GaN, F on the N site paired with Mn on the Ga site, charge +1, spin 5/2, about Cs symmetry, nucleus: Mn with 3 N at 2.02 to 2.03 Å and 1 F at 2.29 Å, part of the defect and with the most spin
functional: HSE06 hybrid DFT
remark: not checked against measurements
⁵⁵Mn NQCC (eQV_zz/h): 110 MHz
quadrupolar asymmetry parameter η_Q: 0.05

cubic BN (space group No. 216), Mn on the B site, charge +2, spin 1, about Td symmetry, nucleus: Mn with 4 N at 1.73 Å, part of the defect and with the most spin
functional: DD-PBE0 on HSE06 geometries
remark: not checked against measurements
⁵⁵Mn NQCC (eQV_zz/h): 0.00 MHz